Computed values

amorphous InGaZnO4 of low density (4.75 g/cm³), In atom (neighbours O at 2.07, 2.15 and 2.23 Å; nearest metal Zn at 3.19 Å; 2.91 Å from the defect) with the most spin in its sphere at an O vacancy holding one H (charge 0; as H on metal; the missing O was bonded to 2 In, 1 Ga and 1 Zn; nearest metals Zn at 2.0 Å, Ga at 2.2 Å, In at 2.6 Å, In at 2.9 Å and Ga at 3.2 Å) by r2SCAN meta-GGA (remark: not checked against measurements; a learned potential made the glass; this method's Ga and In couplings were 30 to 70% too small in two measured radicals; the isotropic part lacks core polarization; this form is never the stable one in HSE06) -> isotropic part of the ¹¹⁵In hyperfine tensor 6962 MHz, principal ¹¹⁵In hyperfine coupling constant of least magnitude 6872 MHz, ¹¹⁵In hyperfine coupling tensor principal component (intermediate in magnitude) 6876 MHz, principal hyperfine parameter A<sub>ii</sub> of ¹¹⁵In (largest in magnitude) 7139 MHz